Calculated properties

Crystal, Symmetry, Functional, Remark, Result
Ba2CaPt4Sn3, P-4m2, r²SCAN, -, 5d-projected local density of states at the Fermi level per eV per barium atom 0.68; 3d-projected local density of states at the Fermi level per eV per calcium atom 0.35; 5d-projected local density of states at the Fermi level per eV per platinum atom 0.32; 5s-projected local density of states at the Fermi level per eV per tin atom 0.045; 5p-projected local density of states at the Fermi level per eV per tin atom 0.72
K₂AgRhF₆, "Fm3̄m, #225", r²SCAN, -, minimum rhodium–fluorine bond distance d_min 1.99 Å; minimum silver–fluorine bond distance d_min 2.31 Å; minimum potassium–fluorine bond distance d_min 3.04 Å
HfFe₄B₂, "P4₂/mnm, #136", r²SCAN, -, ε′(633 nm) -3.3; imaginary dielectric function ε2(633 nm) 21
Ag₅Sb, "Cmmm, #65", r²SCAN, -, volume-specific absorption cross-section σ_abs/V of a small sphere in H₂O (400–700 nm) 21 μm²/μm³; volume-specific absorption cross-section σ_abs/V of a small sphere in H₂O (700–1350 nm) 4.4 μm²/μm³
C₈H₁₃N₂O₅P, "Pc, #7", r²SCAN+rVV10, -, rigidity modulus 7.3 GPa; Young's modulus 19.0 GPa; Poisson coefficient 0.31; density 1.62 g/cc; bulk modulus B 16.1 GPa; elastic anisotropy index Aᵁ 2.2
KHg₂O₂I, "P6₂22, #180", r²SCAN with spin–orbit coupling, -, spin-orbit-induced spin splitting in the valence band 5 meV; spin-splitting parameter α of the valence band 0.08 eV Å; conduction band spin-splitting energy 0.00 meV
Ti2Mo4In3C3, C2/c, r²SCAN, -, minimum molybdenum–carbon bond distance d_min 2.11 Å; minimum titanium–carbon bond distance d_min 2.12 Å; minimum titanium–indium bond distance d_min 2.97 Å
Rb(H₂)(SeH), "Pmc2₁, #26", r²SCAN+rVV10 shifted to the HSE06 gap, -, static index of refraction (electronic only) 1.70; electronic dielectric constant 2.89; optical constant n at 589 nm 1.75; double refraction at long wavelengths 0.094; refractive-index anisotropy at 589 nm 0.104; Abbe number (νd) 20
Hf₂Cu₂Ga, "P4/mbm, #127", r²SCAN, -, interband contribution to ε2 at 0.5 eV 69; interband contribution to ε2 at 0.75 eV 40; interband contribution to ε2 at 1 eV 33; interband contribution to ε2 at 1.25 eV 27; interband contribution to ε2 at 1.5 eV 27; interband contribution to ε2 at 2 eV 22
Hf₆IrIn₂, "P6̄2m, #189", r²SCAN, -, density of states at the Fermi level with spin-orbit coupling 0.87 per eV per atom
LiCo₂TeO₆, "P1, #1", r²SCAN+U, -, minimum cobalt–oxygen bond distance d_min 1.90 Å; minimum tellurium–oxygen bond distance d_min 1.91 Å; minimum lithium–oxygen bond distance d_min 1.96 Å
C8H5Cl2NO2S4, P-1, r²SCAN+rVV10, -, per-atom electron population of the occupied N(2p) states 3.5; centre of gravity of the occupied N 2p states with respect to the top of the valence band -5.41 eV; per-atom electron population of the occupied S(3p) states 3.8; centre of gravity of the occupied S 3p states with respect to the top of the valence band -4.00 eV; per-atom electron population of the occupied Cl(3p) states 4.9; centre of gravity of the occupied Cl 3p states with respect to the top of the valence band -4.29 eV
VRh₆Ga, "P4/mmm, #123", r²SCAN, -, L* 89; CIELAB red-green coordinate a* 0.00; colour coordinate b* 1; CIELAB chroma C* 1
CsHoS₂, "R3̄m, #166", r²SCAN+rVV10, 4f levels left out, bandgap pressure coefficient αP -42.7 meV/GPa; calculated volume deformation potential of the band gap aV 2.09 eV; calculated hydrostatic deformation potential of the lowest direct gap (dE/d ln V) 1.59 eV; bulk modulus B 48.9 GPa
C₁₆H₂₈N₂O₁₆S₂, "P1̄, #2", r²SCAN+rVV10, -, CBM effective mass 6.40 m₀
CaMgAg, P-62m, r²SCAN, -, avg. Bader vol. (Ca) 15.8 Å^3; avg. Bader vol. (Mg) 12.4 Å^3; avg. Bader vol. (Ag) 46.3 Å^3
Hf₆PdSn, "Pm3̄, #200", r²SCAN, -, net magnetization 0.0 μB per atom
H2SO5, Pbca, r²SCAN+rVV10, -, electron effective mass for density of states calculations 7.3 m₀; effective density of states at the conduction band edge at 300 K 5e+20 cm⁻³; CB1–CB2 separation 0.00 eV; hole effective mass mp* 5.5 m₀; hole DOS effective mass 5.1 m₀; effective valence band density of states (300 K) 2.9e+20 cm⁻³
Ta₃Mo₄, "R3̄m, #166", r²SCAN, -, unscreened Drude plasma energy 6.52 eV; minimum Drude plasma frequency over polarization directions 5.96 eV; lowest volume plasmon energy Ep 10.96 eV; plasmonic quality factor −ε1/ε2 at 633 nm 0.06; total solar absorptance of an opaque surface 35 %; T_vis of a 10 nm film 17 %
Y₃Pt₄Al₂, "C2/m, #12", r²SCAN, -, ħω_p 3.95 eV; RMS Fermi velocity 4.91 ×10⁵ m/s; ρ0λ product 16.6 ×10⁻¹⁶ Ω m²; smallest intraband plasma frequency 2.82 eV; maximum plasma frequency 5.16 eV; ρλ along the most favorable axis 10.8 ×10⁻¹⁶ Ω m²
Co₂Al₂Ge, "P3̄m1, #164", r²SCAN, -, Al quadrupolar coupling magnitude 8.51 MHz; highest pure quadrupole resonance frequency of aluminum 2.55 MHz; Vzz at the Ge nucleus 14.9 ×10²¹ V/m²; ηQ(Ge) 0.00; Ge quadrupolar coupling magnitude 70.5 MHz; highest pure quadrupole resonance frequency of germanium 11.8 MHz
BaAl₂, "C2/m, #12", r²SCAN, -, volume-specific absorption cross-section σ_abs/V of a small sphere in H₂O (400–700 nm) 13 μm²/μm³; volume-specific absorption cross-section σ_abs/V of a small sphere in H₂O (700–1350 nm) 5.6 μm²/μm³
La₃Pt₂Sn₄, "C2/m, #12", r²SCAN, -, average Bader charge of La 1.58 e; average Bader charge of Pt -1.46 e; average Bader charge of Sn -0.46 e
Zn₂TiF₈, "C2/m, #12", r²SCAN, -, bandgap pressure coefficient αP -8.8 meV/GPa; calculated volume deformation potential of the band gap aV 0.65 eV; calculated hydrostatic deformation potential of the lowest direct gap (dE/d ln V) 0.33 eV; bulk modulus B 74.1 GPa